Computed values

GGA-PBEsol gives VCrPt2 [P4/mmm, tetragonal] (superlattice with 4/4 periodicity) a formation enthalpy of -0.35 eV/atom.